Sn₂FeNi₅ [No. 38], pressurized to 15 GPa
functional: r2SCAN
net magnetization: 0.4 μB/atom

Mn₃SO₆ [No. 146]
functional: r2SCAN
net magnetization: 0.5 μB/atom

CaMn2PbO6 [Amm2]
functional: r2SCAN
net magnetization: 0.6 μB/atom

AuMn₂Si [No. 123]
functional: PBEsol
net magnetization: 0.0 μB/atom

Ni₂CdBr₆, 2D slab
functional: PBEsol
net magnetization: 0.4 μB/atom

CdPtEu [No. 62]
functional: PBE+U
net magnetization: 2.4 μB/atom

CrRb₂Si₃O₉ [No. 1]
functional: PBE+U
net magnetization: 0.1 μB/atom

VWSe₃Te, 2D slab, fixed WMoSe₃Te cell
functional: LDA
net magnetization: 0.0 μB/atom

SnCoCu₂S₄ [No. 42], under biaxial strain of +2% in the (001) plane, other dimensions fixed
functional: SCAN
net magnetization: 0.0 μB/atom

Mn₅Ba₂Ge₃O₁₈ [No. 174]
functional: PBE+U
net magnetization: 0.5 μB/atom

MnNiP [P-62m], +1.6% biaxial strain in the (11-20) plane, other dimensions held
functional: PBEsol
net magnetization: 0.8 μB/atom

CsNiI3 [P63/mmc]
functional: LDA
net magnetization: 0.0 μB/atom

AgCrS2 [R3m]
functional: revPBE
net magnetization: 0.8 μB/atom

Ni₅PtMn₂ [No. 47]
functional: PBEsol
net magnetization: 1.2 μB/atom

MnNiAs2 [P-3m1], -2.4% biaxial strain in the (0001) plane
functional: PBE
remark: not the ground state
net magnetization: 0.5 μB/atom

alpha-Sr2CrO4 [I4/mmm]
functional: PBE
net magnetization: 0.3 μB/atom